First-principles data

compound, theory, remark, Schottky barrier to the conduction band [eV], Schottky barrier to the valence band [eV]
Ni2Si/CdS(0001) interface, r²SCAN with HSE06 band edges, this method failed a lab check: a barrier's change between two contacts on one III–V crystal; this method failed a lab check: a barrier's change between two nitrides or other such compounds on Si or Ge, -0.0642, 2.23